LDA gives Ba2AgAuAs2 [P-6m2] a theoretical density of 7.816 g/cm³, a mean nearest-neighbour distance of 2.868 angstrom, an a-axis lattice constant of 4.500 angstrom, a unit-cell edge length c of 8.835 angstrom and a mean distance d_avg of the 3 nearest atoms from the As site of 2.598 angstrom. EAM (force field) predicts that Fe3PtNi8 [#47] has a Hill shear modulus of 65.45 GPa and a Hill Young's modulus EH of 173.9 GPa. SevenNet-l3i5 (machine-learned potential) predicts that Na2LiNbO4 [P-6m2] (remark: without LO-TO splitting) has a top zone-centre optical mode of 763 cm-1. LDA gives Au3Sn [#187] (P = 5 GPa) a mean atomic volume of 17.9 Å3/atom. RPBE predicts that Cu3Mn [#47] (with the lattice vectors of Cu3Zn) has a density of states N(E) averaged over approximately EF ± 0.2 eV of 0.542 states/eV per atom, a mean Fermi speed of 4.767 10⁵ m/s, an electron spin polarization in an energy window around EF of -47.70 % and a largest on-site spin moment of 3.400 μ_B. GFN1-xTB (tight binding) predicts that a 2D form of Mo3Se5Te has a calculated energy band gap of 1.35 eV. GGA-PBE gives ordered Hf0.5Ti0.5C [#123] an incompressibility of 240 GPa. Experiment gives HgTe (F-43m) a Poisson's ratio of 0.35 (290 K, Hill average from single-crystal stiffnesses) and a longitudinal speed of sound of 2.76 km/s (298 K). Experiment gives HgTe (cubic, F-43m) a Debye temperature of 143 K. LDA predicts that wurtzite mercuric telluride (remark: doubtful) has a single-crystal elastic constant C44 of 11.79 GPa, a ν (Hill average) of 0.367, a longitudinal sound speed in the polycrystalline material of 2.828 km s⁻¹, an isotropic aggregate VS of 1.298 km s⁻¹ and a Debye temperature ΘD from the average sound velocity of 134.9 K. PBE+D3(BJ) gives MoReTe4 [Cm] (-0.5% uniaxial strain along [010]) an a-axis lattice constant of 14.28 angstrom, a b-axis lattice constant of 3.372 angstrom, a unit-cell edge length c of 6.199 angstrom, a theoretical density of 8.960 g/cm³, a mean nearest-neighbour distance of 2.691 angstrom and a shortest center-to-vertex distance in the Re coordination polyhedron of 2.654 angstrom. GGA-PBEsol gives GaAl2As3 [#156] (-1.2% (0001) biaxial strain) a (0001) out-of-plane strain of 0.649 %. rev-vdW-DF2 predicts that MoCrO6 [#38] has a calculated energy band gap of 1.43 eV. PBE+D3(BJ) predicts that ZrPtS4 [#10] ([010] axis strained by +2.4%, remaining dimensions unchanged) has a mean nearest-neighbour distance of 2.456 angstrom, a shortest center-to-vertex distance in the S coordination polyhedron of 2.434 angstrom and a maximum first-shell S–neighbour separation r_max of 2.570 angstrom.